Relaxed structures from a DFT study of the etch step NF3(g) → F (on 1 Si) + NF2 (on 1 Si) (NF3 breaking its N-F bond) on bare Si(111), with adatoms and rest atoms (2×2)

They can include metastable forms and reference structures, such as a clean host or a free molecule. Learned potentials proposed many of the starting structures, and made any amorphous part.

A slab (F3H12NSi75), relaxed in r2SCAN+rVV10 with the first 36 atoms held:
91
Lattice="13.3149 0 0 -6.6574 11.531 0 0 0 25" pbc="T T F"
H 2.221 0.004 6
H 8.894 0.004 6.002
H 5.542 1.939 6.002
H 12.199 1.91 6.002
H 2.236 3.848 6.002
H 8.879 3.847 6
H -1.115 5.782 6.002
H 5.541 5.754 6.002
H -4.421 7.691 6.002
H 2.221 7.691 6
H -1.116 9.598 6.002
H 5.543 9.626 6.002
Si 2.219 0 7.497
Si 8.877 0 7.497
Si -1.11 1.922 7.497
Si 5.548 1.922 7.497
Si 2.219 3.844 7.497
Si 8.877 3.844 7.497
Si -1.11 5.766 7.497
Si 5.548 5.766 7.497
Si -4.438 7.687 7.497
Si 2.219 7.687 7.497
Si -1.11 9.609 7.497
Si 5.548 9.609 7.497
Si 0 0 8.282
Si 6.657 0 8.282
Si 3.329 1.922 8.282
Si 9.986 1.922 8.282
Si 0 3.844 8.282
Si 6.657 3.844 8.282
Si -3.329 5.766 8.282
Si 3.329 5.766 8.282
Si 0 7.687 8.282
Si 6.657 7.687 8.282
Si -3.329 9.609 8.282
Si 3.329 9.609 8.282
Si 0.071 0.002 10.625
Si 3.294 1.862 10.625
Si 9.952 1.984 10.625
Si 6.729 3.845 10.625
Si 9.952 5.705 10.625
Si 3.295 5.827 10.625
Si 0.071 7.689 10.625
Si 3.294 9.549 10.625
Si -3.362 9.672 10.625
Si 6.658 0.001 10.668
Si 0.001 3.845 10.669
Si 6.658 7.689 10.667
Si 11.096 0.001 11.066
Si 4.44 3.844 11.066
Si -2.219 7.688 11.065
Si 4.454 0.002 11.518
Si 1.103 1.936 11.518
Si 7.761 1.91 11.517
Si -2.203 3.845 11.518
Si 1.103 5.754 11.518
Si 7.761 5.779 11.516
Si 4.453 7.688 11.516
Si 1.103 9.623 11.518
Si 7.761 9.599 11.516
Si 11.099 0.008 13.333
Si 4.435 3.846 13.333
Si -2.212 7.693 13.334
Si 4.294 0.004 13.922
Si 1.184 1.8 13.923
Si 7.841 2.05 13.922
Si 10.953 3.848 13.923
Si 7.841 5.644 13.918
Si 1.184 5.894 13.924
Si 4.295 7.691 13.918
Si 1.185 9.487 13.923
Si -5.474 9.736 13.92
Si 8.986 0.003 14.45
Si 5.495 2.018 14.45
Si 5.496 5.676 14.44
Si -4.329 7.69 14.441
Si 5.495 9.706 14.44
Si 12.154 1.833 14.451
Si 2.328 3.847 14.451
Si -1.162 5.862 14.451
Si -1.161 9.521 14.451
Si 2.22 0.001 15.035
Si 8.877 3.848 15.034
Si 2.223 7.69 15.035
Si 11.098 -0.001 15.731
Si 4.445 3.85 15.73
Si -2.223 7.691 15.732
N 6.658 7.69 17.086
F 7.298 6.624 17.687
F 5.418 7.656 17.691
F 7.251 8.768 17.712

A slab (F3H12NSi75), relaxed in r2SCAN+rVV10 with the first 36 atoms held:
91
Lattice="13.3149 0 0 -6.6574 11.531 0 0 0 25" pbc="T T F"
H 2.221 0.004 6
H 8.894 0.004 6.002
H 5.542 1.939 6.002
H 12.199 1.91 6.002
H 2.236 3.848 6.002
H 8.879 3.847 6
H -1.115 5.782 6.002
H 5.541 5.754 6.002
H -4.421 7.691 6.002
H 2.221 7.691 6
H -1.116 9.598 6.002
H 5.543 9.626 6.002
Si 2.219 0 7.497
Si 8.877 0 7.497
Si -1.11 1.922 7.497
Si 5.548 1.922 7.497
Si 2.219 3.844 7.497
Si 8.877 3.844 7.497
Si -1.11 5.766 7.497
Si 5.548 5.766 7.497
Si -4.438 7.687 7.497
Si 2.219 7.687 7.497
Si -1.11 9.609 7.497
Si 5.548 9.609 7.497
Si 0 0 8.282
Si 6.657 0 8.282
Si 3.329 1.922 8.282
Si 9.986 1.922 8.282
Si 0 3.844 8.282
Si 6.657 3.844 8.282
Si -3.329 5.766 8.282
Si 3.329 5.766 8.282
Si 0 7.687 8.282
Si 6.657 7.687 8.282
Si -3.329 9.609 8.282
Si 3.329 9.609 8.282
Si 0.07 0.002 10.625
Si 3.294 1.862 10.626
Si 9.952 1.984 10.624
Si 6.729 3.845 10.625
Si 9.952 5.706 10.625
Si 3.295 5.827 10.625
Si 0.071 7.689 10.625
Si 3.294 9.549 10.625
Si -3.362 9.672 10.625
Si 6.659 0.001 10.668
Si 0.001 3.845 10.668
Si 6.658 7.689 10.667
Si 11.096 0.001 11.065
Si 4.44 3.844 11.068
Si -2.218 7.688 11.065
Si 4.455 0.001 11.517
Si 1.102 1.936 11.518
Si 7.761 1.911 11.517
Si -2.204 3.845 11.518
Si 1.104 5.754 11.518
Si 7.76 5.78 11.517
Si 4.454 7.688 11.517
Si 1.103 9.623 11.518
Si 7.761 9.598 11.515
Si 11.097 0.006 13.333
Si 4.438 3.851 13.335
Si -2.214 7.69 13.334
Si 4.297 0.003 13.921
Si 1.182 1.802 13.922
Si 7.841 2.051 13.922
Si 10.952 3.847 13.922
Si 7.84 5.642 13.92
Si 1.184 5.894 13.924
Si 4.294 7.69 13.921
Si 1.184 9.486 13.922
Si -5.477 9.732 13.917
Si 8.985 0.002 14.449
Si 5.495 2.019 14.449
Si 2.328 3.847 14.45
Si -1.162 5.86 14.45
Si -4.329 7.687 14.441
Si 5.493 9.705 14.441
Si 12.152 1.832 14.45
Si 5.496 5.678 14.452
Si -1.161 9.519 14.45
Si 2.219 -0.001 15.028
Si 8.877 3.847 15.037
Si 2.221 7.69 15.038
Si 11.096 -0.001 15.731
Si 4.443 3.847 15.732
Si -2.223 7.689 15.732
F 6.607 7.71 17.411
N 7.353 8.882 17.383
F -4.906 8.558 18.211
F 6.604 9.707 18.195

A slab (F3H12NSi75), relaxed in r2SCAN+rVV10 with the first 36 atoms held:
91
Lattice="13.3149 0 0 -6.6574 11.531 0 0 0 25" pbc="T T F"
H 2.221 0.004 6
H 8.894 0.004 6.002
H 5.542 1.939 6.002
H 12.199 1.91 6.002
H 2.236 3.848 6.002
H 8.879 3.847 6
H -1.115 5.782 6.002
H 5.541 5.754 6.002
H -4.421 7.691 6.002
H 2.221 7.691 6
H -1.116 9.598 6.002
H 5.543 9.626 6.002
Si 2.219 0 7.497
Si 8.877 0 7.497
Si -1.11 1.922 7.497
Si 5.548 1.922 7.497
Si 2.219 3.844 7.497
Si 8.877 3.844 7.497
Si -1.11 5.766 7.497
Si 5.548 5.766 7.497
Si -4.438 7.687 7.497
Si 2.219 7.687 7.497
Si -1.11 9.609 7.497
Si 5.548 9.609 7.497
Si 0 0 8.282
Si 6.657 0 8.282
Si 3.329 1.922 8.282
Si 9.986 1.922 8.282
Si 0 3.844 8.282
Si 6.657 3.844 8.282
Si -3.329 5.766 8.282
Si 3.329 5.766 8.282
Si 0 7.687 8.282
Si 6.657 7.687 8.282
Si -3.329 9.609 8.282
Si 3.329 9.609 8.282
Si 0.072 0.001 10.626
Si 3.295 1.862 10.625
Si 9.952 1.984 10.626
Si 6.729 3.845 10.626
Si 9.951 5.705 10.625
Si 3.295 5.828 10.626
Si 0.072 7.689 10.626
Si 3.294 9.549 10.625
Si -3.363 9.672 10.626
Si 6.658 0.002 10.667
Si 0.001 3.846 10.666
Si 6.658 7.689 10.667
Si 11.096 0 11.063
Si 4.439 3.844 11.064
Si -2.219 7.688 11.064
Si 4.455 0.001 11.517
Si 1.103 1.937 11.515
Si 7.76 1.91 11.516
Si -2.203 3.845 11.517
Si 1.103 5.754 11.516
Si 7.76 5.781 11.516
Si 4.455 7.689 11.517
Si 1.103 9.624 11.517
Si 7.76 9.597 11.517
Si 11.097 0.002 13.331
Si 4.443 3.851 13.331
Si -2.217 7.696 13.332
Si 4.296 0.005 13.92
Si 1.184 1.802 13.918
Si 7.84 2.048 13.92
Si 10.955 3.848 13.92
Si 7.841 5.646 13.919
Si 1.182 5.892 13.92
Si 4.296 7.692 13.922
Si 1.184 9.489 13.921
Si -5.475 9.736 13.922
Si 8.987 0.003 14.448
Si 12.153 1.832 14.436
Si 5.495 2.019 14.447
Si 2.33 3.847 14.441
Si 5.496 5.677 14.448
Si -1.163 5.864 14.441
Si -4.328 7.691 14.448
Si -1.161 9.521 14.448
Si 5.495 9.706 14.449
Si 2.22 0.004 15.032
Si 8.877 3.847 15.027
Si 2.22 7.689 15.033
Si 11.1 0.009 15.73
Si 4.439 3.846 15.728
Si -2.215 7.689 15.729
N -0.039 3.809 17.071
F 0.605 2.732 17.647
F -1.251 3.802 17.73
F 0.604 4.876 17.667
